{"compound": "bare TiN(100) versus amorphous SiO2 with 4.1 OH per nm²", "system": "initial uptake of bis(acetylacetonato)dicarbonylruthenium with no inhibitor, precursor at 10 Pa", "method": "transition-state theory on optB88-vdW//r2SCAN+rVV10 (no better than guessing on published processes)", "remark": "r2SCAN+rVV10 missed its lab check on sticking probabilities; first steps on ideal surfaces, not a film's selectivity; one patch of a glass that a learned potential made; the limits are for a further step that takes 1 s or no time; the slab has a lower form; this approach missed its lab check on selectivity; uptake on SiO2 is rough; uptake on TiN(100) may be too high", "lower limit of log10 of the uptake rate on TiN(100) over that on SiO2 (150 °C)": 0.0, "upper limit of log10 of the uptake rate on TiN(100) over that on SiO2 (150 °C)": 7.6}